Calculations on C14 MgCo2 (double counting: fixed, bands: r2scan, kelvin: 600) with r2SCAN+DMFT at 600 K with a fixed double counting yield a sensitivity of the electrical resistivity to a factor-of-ten decrease in the assumed scattering rate of 62 %.

Calculations on τ-Ta2Co21B6 (double counting: fixed, bands: r2scan, kelvin: 600) with r2SCAN+DMFT at 600 K with a fixed double counting yield a sensitivity of the electrical resistivity to a factor-of-ten decrease in the assumed scattering rate of 36 % and a paramagnetic DMFT electronic thermal conductivity at 600 K of 16.3 W/(m K).

With r2SCAN+DMFT at 600 K with U = 2.8 eV, J = 0.76 eV and a fixed double counting, we obtain for cubic MnAg7 [Fm-3m] (u: 2.8, j: 0.76, double counting: fixed, bands: r2scan, kelvin: 600) a sensitivity of the electrical resistivity to a factor-of-ten decrease in the assumed scattering rate of 35 %, a thermoelectric power factor S²σ of the paramagnetic phase at 600 K from DMFT of 78.7 μW/(cm K²) and a paramagnetic DMFT electronic thermal conductivity at 600 K of 34.7 W/(m K).

With r2SCAN+DMFT at 600 K with a fixed double counting, we obtain for Fe4Ni3 [P-1] a sensitivity of the electrical resistivity to a factor-of-ten decrease in the assumed scattering rate of 6 %, a thermoelectric power factor S²σ of the paramagnetic phase at 600 K from DMFT of 0.0 μW/(cm K²) and a paramagnetic DMFT electronic thermal conductivity at 600 K of 18.4 W/(m K).

Calculations on orthorhombic Ru7IrO16 [Immm] with r2SCAN+DMFT at 600 K yield a sensitivity of the electrical resistivity to a factor-of-ten decrease in the assumed scattering rate of 71 %.

With r2SCAN+DMFT at 600 K with a fixed double counting, we obtain for Ti2MnCo3Sb3 [Imm2] (double counting: fixed, bands: r2scan, kelvin: 600) a sensitivity of the electrical resistivity to a factor-of-ten decrease in the assumed scattering rate of 10 %, a thermoelectric power factor S²σ of the paramagnetic phase at 600 K from DMFT of 2.7 μW/(cm K²) and a paramagnetic DMFT electronic thermal conductivity at 600 K of 1.5 W/(m K).

With r2SCAN+DMFT at 600 K with J = 1.2 eV and a fixed double counting, we obtain for tetragonal KFe2P2 [I4/mmm] (j: 1.2, double counting: fixed, bands: r2scan, kelvin: 600) a sensitivity of the electrical resistivity to a factor-of-ten decrease in the assumed scattering rate of 20 % and a paramagnetic DMFT electronic thermal conductivity at 600 K of 6.2 W/(m K).

Calculations on Gd2MnN2 [I4/mmm] (double counting: following, bands: r2scan, kelvin: 600) with r2SCAN+DMFT at 600 K yield a sensitivity of the electrical resistivity to a factor-of-ten decrease in the assumed scattering rate of 38 %, a thermoelectric power factor S²σ of the paramagnetic phase at 600 K from DMFT of 1.8 μW/(cm K²) and a paramagnetic DMFT electronic thermal conductivity at 600 K of 8.7 W/(m K).